First-principles data

formula & case & functional & remark & result \\
\hline
t-HfO$_{2}$ (101) slab in vacuum (P42/nmc, 6 cation layers) & indexed on a 3.6 × 3.6 × 5.2 Å cell, bare, doped with 1 Si for Hf per 45 Å² cell, dopants in the middle layers & r2SCAN+rVV10 & not checked against measurements & solution energy (taking up α-cristobalite and giving off monoclinic HfO2) 0.805 eV per Si; magnitude of the change on doping in the vacuum-level step 0.11 eV \\
substrate-free Hf$_{0.5}$Zr$_{0.5}$O$_{2}$ film with a thickness of 6 cation layers, cut parallel to the (100) plane of the polar Pca21 crystal & polar axis c, Hf and Zr in alternate planes, 1×2 cell, bare, doped with 1 Si for Hf per 51 Å² cell, dopants in the second cation layer at the face with the lower vacuum level before doping & PBEsol on r2SCAN+rVV10 geometries & not checked against measurements; the doped film is only metastable & solution energy (taking up α-cristobalite and giving off monoclinic HfO2) 0.324 eV per Si; change on doping in the vacuum-level step (face with the higher vacuum level before doping minus face with the lower vacuum level before doping) -0.06 eV \\